Simulation summary

With r2SCAN, we obtain for tetragonal TaTi (P4/nmm, no. 129) a volume of 18 Å³ per atom.